Computed values

[ωB97M-V//ωB97X-D3(BJ)] gas-phase dissociation CoCp(C2Me2)(CO)⁻ (rearranged) → CoCp(CO)⁻ + MeC≡CMe, C2Me2: 2-butyne (remark: not checked against measurements; the double hybrid and the other functionals disagree; spin-contaminated): ΔE_diss(0 K) = 0.83 eV
[ωB97M-V//ωB97X-D3(BJ)] gas-phase dissociation AsH(NEtMe)2⁻ → As(NEtMe)2⁻ + H (remark: not checked against measurements; the ion is at best metastable): ΔE_diss(0 K) = 1.43 eV
[ωB97M-V//ωB97X-D3(BJ)] gas-phase dissociation Sb(OH)(OiPr)2⁺ → Sb(OH)(OiPr) + OiPr⁺ (rearranged) (remark: not checked against measurements): ΔE_diss(0 K) = 0.00 eV
[ωB97M-V//ωB97X-D3(BJ)] gas-phase dissociation Ru(CO)(tBu-dad)⁻ → Ru(CO)⁻ + tBu-dad, tBu-dad: 1,4-di-tert-butyl-1,4-diazabutadiene (remark: not checked against measurements): ΔE_diss(0 K) = 2.49 eV
[ωB97M-V//ωB97X-D3(BJ)] gas-phase dissociation Sb(NEtMe)2(OH)⁺ → Sb(NEtMe)2 + OH⁺ (remark: not checked against measurements): ΔE_diss(0 K) = 9.47 eV
[ωB97M-V//ωB97X-D3(BJ)] gas-phase dissociation WOCl4(thf)⁻ → WOCl4⁻ + THF, thf: tetrahydrofuran (remark: not checked against measurements): ΔE_diss(0 K) = 0.52 eV
[ωB97M-V//ωB97X-D3(BJ)] the gas-phase dissociation Mn(OH)(Me-amd)⁻ → Mn(Me-amd)⁻ + OH, Me-amd: N,N'-dimethylacetamidinato (remark: not checked against measurements; spin-contaminated): ΔE_diss(0 K) = 4.14 eV
[ωB97M-V//ωB97X-D3(BJ)] gas-phase dissociation AlMe2(AsH3)⁻ (in loosely held pieces) → AlMe(AsH3)⁻ + CH3 (remark: not checked against measurements): ΔE_diss(0 K) = 2.83 eV
[ωB97M-V//ωB97X-D3(BJ)] gas-phase dissociation Co(CO)(NO)(NMe3)⁺ → Co(CO)(NMe3)⁺ + NO (remark: not checked against measurements; the double hybrid and the other functionals disagree; spin-contaminated): ΔE_diss(0 K) = 0.80 eV
[ωB97M-V//ωB97X-D3(BJ)] gas-phase dissociation IrCp(vtms)⁻ (rearranged) → Ir(vtms)⁻ + Cp, vtms: vinyltrimethylsilane (remark: not checked against measurements): ΔE_diss(0 K) = 4.40 eV
[ωB97M-V//ωB97X-D3(BJ)] gas-phase dissociation Mg(OH)(hfac)⁻ → Mg(OH) + hfac⁻, hfac: hexafluoroacetylacetonato (remark: not checked against measurements): ΔE_diss(0 K) = 3.37 eV
[ωB97M-V//ωB97X-D3(BJ)] gas-phase dissociation PMe2(NiPr2)⁺ → PMe2⁺ + NiPr2 (remark: not checked against measurements): ΔE_diss(0 K) = 3.69 eV
[ωB97M-V//ωB97X-D3(BJ)] gas-phase dissociation NbF5(OMe2)⁻ → NbF5⁻ + Me2O (remark: not checked against measurements): ΔE_diss(0 K) = 0.56 eV
[ωB97M-V//ωB97X-D3(BJ)] gas-phase dissociation Zn(dmae)⁺ → Zn + dmae⁺ (rearranged), dmae: 2-dimethylaminoethoxo (remark: not checked against measurements; the ion is at best metastable): ΔE_diss(0 K) = -0.26 eV
[ωB97M-V//ωB97X-D3(BJ)] the gas-phase dissociation W(CO)5(thf)⁺ → W(CO)5⁺ + THF, thf: tetrahydrofuran (remark: not checked against measurements; far from the other functionals): ΔE_diss(0 K) = 2.30 eV
[ωB97M-V//ωB97X-D3(BJ)] gas-phase dissociation TeH(NHtBu)⁺ → Te(NHtBu)⁺ + H (remark: not checked against measurements; a ground state's spin is unsure; spin-contaminated; the ion is at best metastable): ΔE_diss(0 K) = 2.52 eV
[ωB97M-V//ωB97X-D3(BJ)] gas-phase dissociation Pt(CO)2(py)⁻ (in loosely held pieces) → Pt(CO)(py)⁻ + CO, py: pyridine (remark: not checked against measurements): ΔE_diss(0 K) = 0.47 eV
[ωB97M-V//ωB97X-D3(BJ)] the gas-phase dissociation Co(CO)2(NO)(py)⁺ → Co(CO)(NO)(py) + CO⁺, py: pyridine (remark: not checked against measurements; spin-contaminated): ΔE_diss(0 K) = 8.85 eV
[ωB97M-V//ωB97X-D3(BJ)] gas-phase dissociation NbF5(py)⁻ → NbF5⁻ + pyridine, py: pyridine (remark: not checked against measurements): ΔE_diss(0 K) = 0.73 eV
[ωB97M-V//ωB97X-D3(BJ)] gas-phase dissociation Sc(OH)(OiPr)2⁻ → Sc(OH)(OiPr) + OiPr⁻ (remark: not checked against measurements): ΔE_diss(0 K) = 3.43 eV
[ωB97M-V//ωB97X-D3(BJ)] gas-phase dissociation CoCl2(thf)⁻ (in loosely held pieces) → CoCl(thf) + Cl⁻, thf: tetrahydrofuran (remark: not checked against measurements): ΔE_diss(0 K) = 2.06 eV
[ωB97M-V//ωB97X-D3(BJ)] the gas-phase dissociation GeCl(NMe2)2⁺ → GeCl(NMe2) + NMe2⁺ (rearranged) (remark: not checked against measurements): ΔE_diss(0 K) = 0.17 eV
[ωB97M-V//ωB97X-D3(BJ)] gas-phase dissociation RhCp(vtms)(CO)⁻ → RhCp(CO)⁻ + SiMe3(vinyl), vtms: vinyltrimethylsilane (remark: not checked against measurements): ΔE_diss(0 K) = 0.86 eV
[ωB97M-V//ωB97X-D3(BJ)] the gas-phase dissociation Sc(NMe2)2(OH)⁺ → Sc(NMe2)(OH) + NMe2⁺ (rearranged) (remark: not checked against measurements): ΔE_diss(0 K) = 2.33 eV